| compound | space group | system | theory | volume [Å³ per atom] |
|---|---|---|---|---|
| ordered Hf₀.₂₅Ti₀.₇₅O₂ | No. 47 | +1.6% [010] uniaxial strain | DFT-r2SCAN | 11 |
| shandite-type Pb₂Pd₃S₂ | - | +2% [112̄0] uniaxial strain | DFT-PBEsol | 20 |
| CuPt₂Co | No. 160 | - | PET-OMat-S (machine-learned potential) | 14 |
| MgZnO2 | R-3m | - | DFT-PBE | 10 |